Simulation summary

amorphous SiO2 with 4.1 OH per nm², surface O atom (bonded to Si, and to Hf of the adsorbate; accepting an H bond from O; 0.4 Å below the adsorbate-free surface's top heavy atom) beside reacted Hf(NEtMe)4 (turned into C12H33HfN4 (with H from the slab, on O)), coverage 0.69 per nm² by r2SCAN on r2SCAN+rVV10 geometries (remark: one small patch, and a learned potential made the glass; the surface is metastable, as it has a lower form; other products may be lower) → ground-state Bader charge of O -1.52 e, Bader charge on O in the core-hole state, including the charge of the hole -0.86 e
α-Al2O3 (0001) (hydroxylated, bridging OH: 15.3 nm⁻²), surface O atom (bonded to H and Al, and to W of the adsorbate; donating 2 H bonds to O; 0.3 Å above the adsorbate-free surface's top heavy atom) beside intact adsorbed WOF4, adsorbed at an areal density of 0.73/nm² by r2SCAN on r2SCAN+rVV10 geometries → ground-state Bader charge of O -1.45 e, Bader charge on O in the core-hole state, including the charge of the hole -0.94 e
monoclinic O2Zr (P21/c, #14), complex formed by a H interstitial and a N dopant on an O site, charge +2, on the O site with 3 Zr at 2.05 to 2.16 Å, atom: O with 1 N at 1.48 Å and 3 Zr at 2.23 to 2.28 Å, 1.5 Å from the defect by DFT (r2SCAN) → ground-state Bader charge of O -0.91 e, change in O Bader charge relative to the perfect crystal 0.39 e
monoclinic HfO2 (P21/c, #14), Ti interstitial, net charge +2 e by DFT (r2SCAN) (remark: the ground state's spin is unsure) → average partial charge from Bader analysis of 2 oxygen atoms 1.9 Å away from the defect center -1.31 e, average partial charge from Bader analysis of 2 oxygen atoms 2.0 Å away from the defect center -1.32 e, average partial charge from Bader analysis of 2 oxygen atoms 2.5 Å away from the defect center -1.38 e, average partial charge from Bader analysis of 2 hafnium atoms 2.5 Å away from the defect center 2.46 e, average partial charge from Bader analysis of 2 hafnium atoms 3.0 Å away from the defect center 2.64 e, average partial charge from Bader analysis of 2 oxygen atoms 3.1 Å away from the defect center -1.36 e
InGaZnO4 (P2/m), Zn on Ga's site next to interstitial H, Ga and Zn ordered in rows, charge 0 by DFT (r2SCAN) → net Bader charge of one oxygen atom located 5.1 Å from the centre of the defect -1.31 e
bare β-Ga2O3(010), surface O atom (bonded to H and 2 Ga; 0.1 Å below the adsorbate-free surface's top heavy atom) beside reacted EtSH (split into C2H5S (on Ga) and H (on O)), coverage 0.73 per nm² by r2SCAN on r2SCAN+rVV10 geometries (remark: the surface is metastable, as it has a lower form; other products may be lower) → ground-state Bader charge of O -1.28 e, Bader charge on O in the core-hole state, including the charge of the hole -0.79 e
Ru(0001), with a quarter layer of O in hcp hollows (2×2), surface O atom (bonded to Ru, and to C of the adsorbate; 1.0 Å above the adsorbate-free surface's top heavy atom) beside intact adsorbed 1,3-dimethylimidazol-2-ylidene, coverage 0.99 per nm² by r2SCAN on r2SCAN+rVV10 geometries (remark: a bond of the surface opens) → ground-state Bader charge of O -1.17 e, Bader charge on O in the core-hole state, including the charge of the hole -0.73 e
amorphous Si3N4 with 4.3 NH2 and 4.3 NH per nm², O atom (bonded to N and Si of the surface) of adsorbed atomic O, coverage 0.86 per nm² by r2SCAN on r2SCAN+rVV10 geometries (remark: one small patch, and a learned potential made the glass; the surface is metastable, as it has a lower form; a bond of the surface opens) → ground-state Bader charge of O -1.04 e